Compound & Symmetry & Case & Theory & Remark & Result \\
\hline
corundum (Al2O3) & - & Hf–H complex (Hf(Al)–H(i)), total spin moment of 0 μB in the +2 charge state and 1 μB in the +1 charge state, with a metastable structure in the +1 charge state & HISS & one charge is never the lowest (negative U); the pair isn't bound at some charges; this method missed its lab check & transition level above valence band (+2/+1) 7.30 eV; transition level below conduction band (+2/+1) 2.15 eV \\
adsorbed W(C6H6)2 on W(110) & - & - & detailed balance with unit sticking on rev-vdW-DF2 & this method missed its lab check on binding energies & log10 of the desorption rate constant in s⁻¹ (200 °C) -4.3; log10 of the desorption rate constant in s⁻¹ (300 °C) -0.8; log10 of the desorption rate constant in s⁻¹ (400 °C) 1.7 \\
non-crystalline GeSe2 & - & one He atom, static geometry at the minimum-energy site of one simulation cell, centre 3.28 Å from the closest atom of the guest-free glass, closest contact He···Se = 3.29 Å & r²SCAN+rVV10 & a learned potential made the glass & Bader charge of He -0.02 e; largest displacement of an atom of the glass 0.05 Å; strain energy of the glass 0.00 eV \\
MoSi2 & I4/mmm, #139 & vacancy-mediated La diffusion, Si-site substitutional–vacancy pair, vacancy also on the Si site & DFT-r2SCAN & - & Bader charge of La (in the lowest state) 0.89 e; magnetic moment of La (in the lowest state) 0 μB; relaxation volume (in the lowest state) 12.9 Å³; shortest La-Mo distance (in the lowest state) 2.44 Å; shortest La-Si distance (in the lowest state) 2.75 Å \\